We ran r2SCAN on a Zn atom (bonded to 4 O; 3.72 Å from the defect) at interstitial H (charge -1; as H on metal; nearest metals Zn at 1.7 Å, Zn at 1.7 Å, Zn at 2.6 Å, Zn at 2.8 Å and Zn at 3.3 Å) in non-crystalline InGaZnO4 (remark: not checked against measurements; a learned potential made the glass; usually not the lowest form at this charge; includes a lasting rearrangement of the glass; without the cell's charged background, about 0.2 eV higher per unit of positive charge; with the core hole its sign may differ) and found that its Zn 1s binding energy shift in the initial-state approximation, relative to the Zn mean in the pristine film is -0.19 eV and its initial-state chemical shift of the Zn 1s XPS binding energy from the same atom's defect-free value is -0.15 eV.